Crystal & Space group & Functional & Density [g/cm³] & Energy above competing phases [meV/atom] & Cohesive energy [eV/atom] \\
\hline
strontium zinc zirconium oxide (Sr$_{2}$ZnZrO$_{5}$) & No. 46 & DFT (r2SCAN) & 5.19 & 35 & 5.77 \\
BaSiOSe$_{2}$ & No. 4 & DFT-PBE & 3.69 & 71 & 4.76 \\